Simulation summary

## GeScTe3 (R-3)
vdW-DF3-opt2 results
mean atomic volume: 30.5 A^3/atom

## Al4Hf6N13Na2Rb (P-3m1)
r2SCAN+rVV10 results
crystal density: 7.77 g/cm^3
energy above the lowest-energy combination of other phases: 48 meV atom⁻¹
energy of cohesion: 6.27 eV per atom

## PbBiCuO2S (P4/nmm)
the study of doping limits (r2SCAN+rVV10, against HSE06's band edges) results
p-type dopability limit above the valence band edge: 0.08 eV
EC − EF at the n-type doping limit: 0.58 eV

## lithium thorium zirconium telluride (Li8Th3ZrTe12) (P2), (001)-oriented surface
r2SCAN meta-GGA results
valence band maximum below the vacuum level: 4.74 eV

## cerium yttrium uranium oxide (Ce2Y2UO10) (R-3m)
r2SCAN meta-GGA results
incompressibility: 183 GPa

## cubic double perovskite AlO6Sr2Ta, neutral oxygen-site vacancy (V_O), oxygen-rich environment
r2SCAN meta-GGA results
defect formation enthalpy ΔHf: 7.06 eV

## eta-CMo6Ni6, (210)-oriented surface, treated as non-magnetic
r2SCAN meta-GGA results
surface formation energy: 3.01 J m⁻²

## H2SSi (Amm2)
r2SCAN+rVV10 results
remark: no self-trapped carrier was found
self-trapping energy of the hole polaron: 0.00 eV

## Cs2Ca6Au2PbSb3 (P4mm)
r2SCAN+rVV10 results
shear modulus: 13 GPa
Young's modulus: 35 GPa

## lithium zinc scandium oxide (LiZnScO3) (Pnma)
HSE06 hybrid DFT results
calculated E_gap: 4.87 eV

## cadmium iodide (CdI) (P-3m1)
r2SCAN+rVV10 results
heat of formation: -0.48 eV per atom

## Ti-Ru-Ga compound TiRu4Ga5 (P-3m1), (11-20)-oriented surface
r2SCAN meta-GGA results
surface formation energy: 1.48 J m⁻²

## Li-Ni-Ga compound Li2Ni2Ga3 (R3m)
r2SCAN meta-GGA results
incompressibility: 90 GPa

## CdP2Si (P41212)
r2SCAN+rVV10 results
crystal density: 3.82 g/cm^3
energy above the lowest-energy combination of other phases: 97 meV atom⁻¹
energy of cohesion: 3.49 eV per atom
measured: CdP2Si (chalcopyrite, I-42d): density = 4 g/cm³

## AgHgVO4 (C2/c)
r2SCAN meta-GGA results
calculated E_gap: 1.76 eV

## lanthanum nickel hafnium oxide (La2NiHfO6) (P21/c), (010)-oriented surface, against: GaAs
HSE06, as a correction to r2SCAN+U results
remark: about 1.1 eV less on a face of like energy
ionisation energy calculated with HSE06: 6.52 eV
HSE06 electron affinity: 1.00 eV